Calculated properties

1. dehydrated amorphous SiO₂ with strained, exposed Si sites and 1.4 free OH/nm², N atom (bonded to 2 C and Si) of intact adsorbed SiMe2(NMe2)2, θ = 0.69 nm⁻²: r²SCAN+rVV10 (remark: one small patch, and a learned potential made the glass; the surface is metastable, as it has a lower form) bond length N-C 1.45 Å, bond length N-Si 1.71 Å, height above the adsorbate-free surface's top heavy atom 2.4 Å
2. CCCC* + C2* formation from open-chain C6* on NiSi₂(111) with Si termination, chain-C6: a chain of bare carbon atoms: harmonic transition-state theory on optB88-vdW//rev-vdW-DF2 (remark: the same calculation in rev-vdW-DF2 missed its lab check on barriers; the surface itself rearranges) log10 of the forward rate constant in s⁻¹ (200 °C) -5.9, log10 of the forward rate constant in s⁻¹ (300 °C) -2.4, log10 of the forward rate constant in s⁻¹ (400 °C) 0.1, log10 of the backward rate constant in s⁻¹ (300 °C, per site at unit coverages) 7.3